Simulation summary

A free-standing 2D crystal of InTe (indium telluride) (parallel-stacked bilayer, Te on top of Te) was studied in PBE+D3(BJ), where its binding energy per unit area between the two layers equals 0.176 J m-2.

the Co-Ni-Cu compound CoNiCu$_2$ (P3m1) was studied in PBE, where its ΔE$_f$ equals 0.05 eV/atom.

Ti$_2$TaNbSi$_2$Ge$_2$ (Pmm2) (SL with (m, n) = (1, 1)) was studied in AM05, where its ΔE$_f$ equals -0.43 eV/atom.

Within WC, HfZrN$_2$ (hafnium zirconium nitride) (C2/m) is found to have a cell volume per atom of 11.7 Å³/atom.

A free-standing 2D crystal of ScGe$_2$SbS$_5$ was studied in rVV10, where its ΔE$_f$ equals -0.79 eV/atom.

A free-standing 2D crystal of GeGaSbTe$_4$ (180°-twisted bilayer, Te-on-Sb stacking) was studied in rVV10, where its calculated VBM–CBM gap equals 0.00 eV.

Ta2SnPbS4 (P-3m1) (1 + 1 superlattice) was studied in PBEsol, where its ΔE$_f$ equals -0.95 eV/atom.

CdPbHg$_2$Se$_4$ (cadmium lead mercury selenide) (P3m1) (SL with (m, n) = (1, 1)) was studied in PBEsol (remark: doubtful: the gap is so narrow that the bands may be inverted), where its electron band mass equals 0.08 m0.

the Fe-Co-Ag-Au compound Fe$_4$Co$_2$AgAu (Pmmm) (SL with (m, n) = (1, 1)) was studied in PBE, where its D$_{calc}$ equals 10.10 g/cm³, its average distance from each atom to its closest neighbor equals 2.478 angstrom, its a-axis length equals 2.752 angstrom, its unit cell dimension b equals 3.475 angstrom, its cell length c equals 11.10 angstrom and its avg. distance from Ag to its 12 NNs equals 2.753 angstrom.

Within HSE06@PBE, a free-standing 2D crystal of Ga$_2$SeS (2L, parallel, top-layer S over bottom-layer Se) (remark: doubtful) is found to have a conduction band minimum below the vacuum level of 3.31 eV.

Within r2SCAN+rVV10, a free-standing 2D crystal of NbS$_2$ (niobium sulfide) (bilayer, one layer rotated by 180°, S at the hollow site) is found to have a DOS within ~0.2 eV of E$_F$ of 0.855 states/eV per atom and a binding energy per unit area between the two layers of 0.367 J m-2.

Within PBE, CoPdNi2Ge2Si2 (Pm) (1 + 1 superlattice) is found to have a DOS within ~0.4 eV of E$_F$ of 0.318 states/eV per atom.